- Ir$_{3}$Ga$_{2}$Al (space group No. 123), Sn$_\text{Ga}$, 1 out of 8: BEEF-vdW (remark: doubtful: the average over energy may be far from the value at the Fermi level itself, and can even change the other way) DOS within ~0.4 eV of E$_{F}$ 0.296 states/eV per atom
- AuSnBi (space group R3): DFT (PBEsol) DOS within ~0.4 eV of E$_{F}$ 0.473 states/eV per atom